Calculated properties

With optB88-vdW//rev-vdW-DF2, we obtain for the dissociation step *RuH$_{2}$(PF$_{3}$)$_{4}$ → *RuH$_{2}$(PF$_{3}$)$_{3}$ + *PF$_{3}$ on O/Ru(0001) with 7.5 O atoms per nm² already on the surface (A = 1.59 nm²) (remark: the same calculation in rev-vdW-DF2 missed its lab check on clean surfaces' barriers; an earlier saddle may be higher; further bonds break past the saddle) an energy of the transition state relative to the gas-phase reactant of -0.94 eV.
Calculations on HCOOH* → CHOH* + O* on EtCp-precovered Rh(111) (1.9 EtCp/nm²) (A = 1.57 nm²) with rev-vdW-DF2 (remark: this method missed its lab check on clean surfaces' barriers; any barrier to entering the layer is left out) yield an energy of the transition state relative to the gas-phase reactant of 0.23 eV.